DFT results

Calculations on HfCl4 adsorbed on a full inhibitor layer of (dimethylamino)trimethylsilane (bound by SiMe3(NMe2) + H* → SiC3H9* + C2H7N; 2.8 per nm²) on amorphous SiO2 with 4.1 OH per nm² (1.45 nm² cell) with transition-state theory on HSE06-D3(BJ)//r2SCAN+rVV10 (remark: not checked against measurements; one patch of a glass that a learned potential made; the slab has a lower form; with estimated vibrations) yield a Arrhenius activation energy of molecular desorption (250 °C) of 0.55 eV, a log10 of the rate constant of molecular desorption in s⁻¹ (150 °C) of 9.8, a log10 of the rate constant of molecular desorption in s⁻¹ (250 °C) of 11.1 and a log10 of the rate constant of molecular desorption in s⁻¹ (350 °C) of 12.0.

With transition-state theory on rev-vdW-DF2//r2SCAN+rVV10, we obtain for MoO2Cl2 adsorbed on Ru(0001)-(2×2)-O (0.25 ML, hcp sites) (1.01 nm² cell) (remark: not checked against measurements) a Arrhenius activation energy of molecular desorption (250 °C) of 1.89 eV, a log10 of the rate constant of molecular desorption in s⁻¹ (150 °C) of -4.7, a log10 of the rate constant of molecular desorption in s⁻¹ (250 °C) of -0.4, a log10 of the rate constant of molecular desorption in s⁻¹ (350 °C) of 2.5 and a log10 of the rate constant of molecular desorption in s⁻¹ (450 °C) of 4.6.

Calculations on (cyclopentadienyl)tris(dimethylamido)hafnium adsorbed on a full inhibitor layer of acetylacetone (enol) (bound by Hacac + NH2* → C5H7O2* + NH3; 3.4 per nm²), less one molecule per cell, on amorphous Si<sub>3</sub>N<sub>4</sub> with surface densities of 4.3 NH<sub>2</sub> and 4.3 NH per nm² (1.16 nm² cell) with transition-state theory on optB88-vdW//r2SCAN+rVV10 (remark: not checked against measurements; one patch of a glass that a learned potential made; the slab has a lower form; with estimated vibrations) yield a Arrhenius activation energy of molecular desorption (250 °C) of 1.05 eV, a log10 of the rate constant of molecular desorption in s⁻¹ (150 °C) of 6.6, a log10 of the rate constant of molecular desorption in s⁻¹ (250 °C) of 9.0 and a log10 of the rate constant of molecular desorption in s⁻¹ (350 °C) of 10.6.

Calculations on tricarbonyl(trimethylenemethane)ruthenium adsorbed on a full inhibitor layer of ethanol (bound by EtOH + OH* → C2H5O* + H2O; 5.4 per nm²), less one molecule per cell, on non-crystalline Al<sub>2</sub>O<sub>3</sub> with 7.2 surface OH groups per square nanometer (1.11 nm² cell) with transition-state theory on optB88-vdW//r2SCAN+rVV10 (remark: not checked against measurements; one patch of a glass that a learned potential made; the slab has a lower form; with estimated vibrations) yield a Arrhenius activation energy of molecular desorption (250 °C) of 0.95 eV, a log10 of the rate constant of molecular desorption in s⁻¹ (150 °C) of 7.3, a log10 of the rate constant of molecular desorption in s⁻¹ (250 °C) of 9.5 and a log10 of the rate constant of molecular desorption in s⁻¹ (350 °C) of 11.0.